Computed values

MoBS3 in P-3m1 | r²SCAN+rVV10 | ΔEf: -0.78 eV/atom